Simulation summary

Q: What does r²SCAN give for Ti3AlN4 (P3m1)?
A: The D(E) averaged from about 0.4 eV below to about 0.4 eV above EF is 0.524 states/eV per atom.

Task: estimate the PBEsol result for the Ta_i⁰ defect in Ta4ZnSiC2 (P-6m2) (calculated in a cell of 32 atoms).
Answer: D(E) averaged from about 0.4 eV below to about 0.4 eV above EF 0.386 states/eV per atom

Q: What does r²SCAN give for a neutral Pt interstitial in Pt4GeSi3 (Pmc21) (32-atom cell)?
A: The D(E) averaged from about 0.4 eV below to about 0.4 eV above EF is 0.236 states/eV per atom.

Task: estimate the optB88-vdW result for the Ti_i⁰ defect in TiMoS4 (P-6m2) (calculated in a cell of 24 atoms).
Answer: D(E) averaged from about 0.4 eV below to about 0.4 eV above EF 0.430 states/eV per atom